RPBE gives C at the asymmetric 82° grain boundary (-1 3 -2)/(-1 0 1) in C54 TiSi2 (lowest arrangement found, 4.97 solute atoms per nm², with a the shortest axis and c the longest) (remark: not checked against measurements) a mean segregation energy E_seg per solute atom referenced to the lowest-energy site in bulk TiSi2 (negative = favorable) of -1.30 eV.